DFT results

Compound, Case, Method, Remark, "Et − Ev (-1/-2), a-InGaZnO4 [eV]"
O_i near the a-SiO2/a-InGaZnO4 interface, "amorphous InGaZnO4 layer, 1.1 Å away from interface 2, bonded to 3 indium when the charge is +2, and to 1 gallium and 2 zinc when it is -2", r2SCAN, one site in one model; a metastable level in HSE06; the glass itself may hold the carrier; not converged with the cell's size; the same calculation in HSE06 missed its lab check, 0.90